{"formula": "Cl-terminated Si(100)-(2×1) (one Cl per dimer atom)", "case": "etch step (*Si)2(*SiCl)SiCl + HCl(g) → (*Si)(*SiCl)SiCl2 + *SiH (HCl breaking the Si-Si back bond; biaxially strained by -2%), periodic slab with a lateral area of 1.14 nm²", "xc": "r2SCAN+rVV10", "length of the new Si-Cl bond in the product [Å]": 2.06, "length of the new Si-H bond in the product [Å]": 1.49}